First-principles data

Task: estimate the r2SCAN meta-GGA result for lead titanate (PbTiO₃) in Pm-3m (at a pressure of 8 GPa).
Answer: lowest zone-centre optic mode frequency (negative when imaginary) -98.89 cm^-1

Task: estimate the rev-vdW-DF2 result for NbMoS₄ in Cm.
Answer: lowest zone-centre optic mode frequency (negative when imaginary) 146.1 cm^-1

Q: What does DFT (PBEsol) give for Cu₂ClF in P4/mmm?
A: The lowest zone-centre optic mode frequency (negative when imaginary) is -98.59 cm^-1.

Q: What does PET-OMAD-S (machine-learned potential) give for GeSi₄C₅ in P3m1 (cell parameters taken from SnSi₄C₅)?
A: The lowest zone-centre optic mode frequency (negative when imaginary) is 127.5 cm^-1.